Mg2ScO2(BO3) (#55); QSGW; smallest direct gap from quasiparticle self-consistent GW: 9.58 eV
LaAl3O6 (C2/c); r2SCAN+rVV10; D_calc: 4.06 g/cm^3; energy above the convex hull of competing phases: 138 meV per atom; energy of cohesion: 6.64 eV per atom
AlPO4 (#63); r2SCAN; G-modulus: 103 GPa; Young's modulus: 247 GPa; vs experiment: AlPO4 (berlinite, P3121): shear modulus = 33 GPa (298 K, isotropic average, constant electric field)
Cs3TlPb4O6 (#11); DD-RSH-CAM; theoretical fundamental gap at the DD-RSH-CAM level: 4.24 eV